A (010)-oriented film of Ag3O4 (trisilver tetroxide) (with a thickness of about 9 Å) was studied in PBEsol+D3(BJ), where its density of states within about 0.2 eV of the Fermi level equals 0.605 states/eV per atom.
Within GGA-PBEsol, the (110) surface of GaSn2Sb (space group I-42d) (6.7 Å film) is found to have a density of states within about 0.2 eV of the Fermi level of 0.252 states/eV per atom.